Simulation summary

- cubic SnRhRuLi(210) surface in F-43m, no. 216: r2SCAN+rVV10 specific surface energy 2.0 J m-2
- hexagonal Al3Fe7B8 in P6/mmm, no. 191: DFT-r2SCAN mass density 6.01 g/cm³, ΔE vs. competing phases 64 meV atom⁻¹, crystal binding energy relative to isolated atoms 5.39 eV/atom, electronic DOS g(E_F) 0.23 per eV per atom
- triclinic Pb3K2O4 in P1, no. 1, neutral V_Pb, Pb-rich conditions: DFT-r2SCAN E_f 2.4 eV
- hexagonal Hf4AlN3 in P63/mmc, no. 194: DFT-r2SCAN cell volume per atom 14 Å3/atom
- CsKNaTlF6 in P-1: HSEsol enthalpy of formation -2.5 eV/atom
- monoclinic W12CrY11O48 in P2/m, no. 10: r2SCAN+U mass density 7.19 g/cm³, ΔE vs. competing phases 75 meV atom⁻¹
- CaNiZn2 in Cmcm, (041) surface, no spin: DFT-r2SCAN specific surface energy 1.0 J m-2
- Ag7BeCdIn23As16Se16 in P-42m: HSEsol enthalpy of formation -0.4 eV/atom